First-principles data

formula; space group; case; functional; volume [Å³/atom]
KNaAg2F5; Pmc2_1; -; r²SCAN; 15.4
NaLaMg7As6; R3; -; r²SCAN; 23.2
Sc2Au3Zn; C2/m; no spin; r²SCAN; 18.3
Na5Te3; Fmmm; -; r2SCAN+rVV10; 33.0